DFT results

pristine Ru(0001), reaction Ir(MeCp)(chd) → Ir(chd)* + MeCp* (Ir(MeCp)(chd) = (1,3-cyclohexadiene)(methylcyclopentadienyl)iridium), 1.01 nm² cell | RPBE//r2SCAN+rVV10 (remark: r2SCAN+rVV10 missed its lab check on barriers; a higher saddle may lie on the way; crowded by its periodic images) | ΔE_TS (vs. separated reactants) -0.36 eV
bare Pt(111), reaction C5H7O2* + H2 → Hacac + H* at a full inhibitor layer of acetylacetone (enol) (bound by Hacac → C5H7O2* + ½ H2; 2.4 per nm²), 1.67 nm² cell | optB88-vdW//r2SCAN+rVV10 (remark: r2SCAN+rVV10 missed its lab check on layers' densities and losses) | reaction energy with the products still adsorbed, referenced to the separated reactants -0.40 eV | reaction energy between isolated reactants and isolated products 0.62 eV | energy cost of desorbing the volatile by-product 1.02 eV
bare TiN(100), reaction Ru(EtCp)2 → C14H17Ru* + H* (by C-H scission, on the surface's metal atoms; Ru(EtCp)2 = bis(ethylcyclopentadienyl)ruthenium) at a full inhibitor layer of methanesulfonic acid (bound by MeSO3H → CH3SO3* + ½ H2; 5.6 per nm²), 1.78 nm² cell, gas at 10 Pa | transition-state theory on rev-vdW-DF2//r2SCAN+rVV10 (remark: not checked against measurements; a surface atom is drawn up, over an unknown barrier; from a constrained structure, not a true saddle; its electronic state is in doubt; with estimated vibrations) | activation energy of the reaction from the adsorbed state, from the local Arrhenius slope at 250 °C 6.68 eV | log10 of the rate constant from the adsorbed state in s⁻¹ at 250 °C -50.8 | log10 γ (γ = reaction probability per collision) at 250 °C -64.4
Si0.5Ge0.5(100) with OH on the Si end and H on the Ge end of each dimer, placed on alternate sides of the row, reaction Ge-H* + RuO4 → Ge-(RuO4·H)*, 1.22 nm² cell, gas at 10 Pa | transition-state theory on HSE06-D3(BJ)//r2SCAN+rVV10 (remark: r2SCAN+rVV10 missed its lab check on sticking probabilities; a lower, reacted state exists; an electron probably moves on adsorption; its electronic state is in doubt; one random arrangement of the alloy) | activation energy of the reaction from the adsorbed state, from the local Arrhenius slope at 250 °C 0.10 eV | log10 of the rate constant from the adsorbed state in s⁻¹ at 250 °C 11.0
a-HfO2 (F coverage: 6.7 nm⁻²), reaction [C6H6N]H* + Ru(EtCp)2 → [C6H6N]Ru(EtCp)* + EtCpH (Ru(EtCp)2 = bis(ethylcyclopentadienyl)ruthenium) at a full inhibitor layer of aniline (bound by aniline → aniline*; 3.3 per nm²), 1.19 nm² cell | r2SCAN+rVV10 (remark: a spectator ligand has slipped on or left its metal; one patch of a glass that a learned potential made; the slab has a lower form) | q_Bader of the reacting N atom at the transition state -1.14 e | q_Bader of the reacting H atom at the transition state 0.10 e | q_Bader of the reacting Ru atom at the transition state 0.75 e | q_Bader of the reacting C atom at the transition state -0.08 e
OH-terminated wz-CoO(0001), 5.7 bridge-bonded OH per nm², a model for cobalt's native oxide, reaction O-H* + Ru(tmm)(CO)3 → O-Ru(CO)3(tmm·H)* (Ru(tmm)(CO)3 = tricarbonyl(trimethylenemethane)ruthenium) at a full inhibitor layer of 3-hexyne (bound by hexyne + H* → C6H11*; 2.8 per nm²), 1.40 nm² cell, gas at 10 Pa | transition-state theory on optB88-vdW//r2SCAN+rVV10 (remark: not checked against measurements; from a constrained structure, not a true saddle; the final products' energy is unknown; this method nearly closes the oxide's gap; with estimated vibrations) | lg(r_net / s⁻¹) per site, competing pathways excluded, T = 150 °C -38.2 | lg(r_net / s⁻¹) per site, competing pathways excluded, T = 250 °C -31.0 | lg(r_net / s⁻¹) per site, competing pathways excluded, T = 350 °C -26.1
methylated amorphous SiO2 (a model of SiOCH), with 2.8 Si-CH3 and 1.4 OH per nm², reaction O-[C3H9Si]* + AlH3(NMe3) → O-AlH2(NMe3)* + [C3H9Si]H (AlH3(NMe3) = trihydrido(trimethylamine)aluminium) at a full inhibitor layer of (dimethylamino)trimethylsilane (bound by SiMe3(NMe2) + H* → SiC3H9* + C2H7N; 0.7 per nm²), 1.45 nm² cell | HSE06-D3(BJ)//r2SCAN+rVV10 (remark: not checked against measurements; one patch of a glass that a learned potential made; the slab may have a lower form) | reaction energy with the products still adsorbed, referenced to the separated reactants -0.95 eV | reaction energy between isolated reactants and isolated products -0.58 eV
bare Rh(111), reaction Hf(NMe2)4 → C8H23HfN4* + H* (by C-H scission; Hf(NMe2)4 = tetrakis(dimethylamido)hafnium) at a full inhibitor layer of butanethiol (bound by BuSH → C4H9S* + ½ H2; 7.0 per nm²), less one molecule per cell,, 0.99 nm² cell | optB88-vdW//r2SCAN+rVV10 (remark: not checked against measurements; a surface atom is drawn up, over an unknown barrier; from a constrained structure, not a true saddle; its electronic state is in doubt; r2SCAN+rVV10's magnetism here may be an artefact; the reference layer relaxed to a lower form) | ΔE_TS (vs. separated reactants) 3.33 eV | ΔE‡ (from the adsorbed state) 4.22 eV | ΔE_TS, inhibited minus uninhibited surface, each at its best site 6.13 eV
dimerized Ge(100) (2×1) with one Ge-H bond on every dimer atom vs. a-SiO2 with [OH] = 4.1 nm⁻², initial uptake of tricarbonyl(trimethylenemethane)ruthenium with no inhibitor, precursor at 10 Pa | transition-state theory on optB88-vdW//r2SCAN+rVV10 (no better than guessing on published processes) (remark: r2SCAN+rVV10 missed its lab check on sticking probabilities; first steps on ideal surfaces, not a film's selectivity; one patch of a glass that a learned potential made; the limits are for a further step that takes 1 s or no time; the reference surface relaxed to a lower form; the slab has a lower form; this approach missed its lab check on selectivity) | lower bound of the common logarithm of the H-terminated Ge to SiO2 uptake-rate ratio at T = 250 °C -6.6 | lower bound of the common logarithm of the H-terminated Ge to SiO2 uptake-rate ratio at T = 350 °C -5.2 | upper limit of log10 selectivity (ratio of uptake rates) for H-terminated Ge over SiO2 at 250 °C -4.3 | upper limit of log10 selectivity (ratio of uptake rates) for H-terminated Ge over SiO2 at 350 °C -1.2
pristine Cu(111), HfCl4 adsorbed on a full inhibitor layer of 1,3-diisopropylimidazol-2-ylidene (bound by IiPr → IiPr*; 1.3 per nm²), 1.48 nm² cell, gas at 10 Pa | transition-state theory on optB88-vdW//r2SCAN+rVV10 (remark: not checked against measurements; it binds more strongly between the inhibitors; rates may be too high at low temperature; with estimated vibrations) | common logarithm of the fraction of sites occupied by the intact molecule at equilibrium at 250 °C, disregarding reactions -6.9
pristine W(110), reaction C6H6N* + H2O → aniline + OH* at a full inhibitor layer of aniline (bound by aniline → C6H6N* + ½ H2; 2.7 per nm²), 1.48 nm² cell | optB88-vdW//r2SCAN+rVV10 (remark: r2SCAN+rVV10 missed its lab check on layers' densities and losses) | ΔE‡ (from the adsorbed state) 0.47 eV | ΔE_TS (vs. separated reactants) 0.11 eV | reaction energy with the products still adsorbed, referenced to the separated reactants -0.81 eV | reaction energy between isolated reactants and isolated products 1.27 eV | energy cost of desorbing the volatile by-product 2.08 eV
OH- and NH-terminated β-Si3N4(0001) (6.0 OH/nm², 6.0 NH/nm²), reaction O-H* + Mo(PhEt)2 → O-Mo(PhEt)(PhEt·H)* (Mo(PhEt)2 = bis(ethylbenzene)molybdenum), 1.50 nm² cell, gas at 10 Pa | transition-state theory on optB88-vdW//r2SCAN+rVV10 (remark: r2SCAN+rVV10 missed its lab check on sticking probabilities; a lower path may exist; the slab has a lower form) | activation energy of the reaction from the adsorbed state, from the local Arrhenius slope at 250 °C 1.39 eV | log10 of the rate constant from the adsorbed state in s⁻¹ at 250 °C -0.6 | log10 of the backward rate constant (s⁻¹) at 250 °C 5.4 | log₁₀ of the forward reaction rate per surface site (s⁻¹) at 250 °C, back reaction ignored -5.2
bare cubic TaN(100), distorted, tetrakis(dimethylamido)hafnium adsorbed on a full inhibitor layer of 3-hexyne (bound by hexyne → C6H9* + ½ H2; 3.2 per nm²), 1.54 nm² cell | transition-state theory on rev-vdW-DF2//r2SCAN+rVV10 (remark: not checked against measurements; its electronic state is in doubt; the ideal slab's distortion is peculiar to this cell; with estimated vibrations) | log10 k_des (k_des in s⁻¹) for desorption of the intact molecule at 150 °C 12.2
amorphous WO3 with 4.1 OH per nm² (a model of tungsten's native oxide), carrying the product of O-H* + Ru(acac)2(CO)2 → O-Ru(acac)(CO)2* + Hacac, reaction Ru(acac)(CO)2* + H2 → RuH(CO)2* + Hacac, 1.46 nm² cell | r2SCAN+rVV10 (remark: not checked against measurements; one patch of a glass that a learned potential made; the precursor's own reaction is doubtful) | reaction energy with the products still adsorbed, referenced to the separated reactants 0.11 eV | reaction energy between isolated reactants and isolated products 0.67 eV | energy cost of desorbing the volatile by-product 0.56 eV
bare Co(0001), reaction CoCp(CO)2 → Co(CO)2* + C5H5* (CoCp(CO)2 = dicarbonyl(cyclopentadienyl)cobalt), 0.84 nm² cell | optB88-vdW//r2SCAN+rVV10 (remark: not checked against measurements; a structure isn't fully relaxed; other bonds change too) | reaction energy with the products still adsorbed, referenced to the separated reactants -2.38 eV
NiSi(010) (bare, space group Pnma, shortest axis b), reaction C4H9S* → C4H9* + S* at a full inhibitor layer of butanethiol (bound by BuSH → C4H9S* + H*; 4.4 per nm²), 1.13 nm² cell | RPBE//r2SCAN+rVV10 (remark: r2SCAN+rVV10 missed its lab check on layers' densities and losses; the products may lie far above their lowest places; the slab has a lower form) | energy of reaction to the adsorbed products 0.26 eV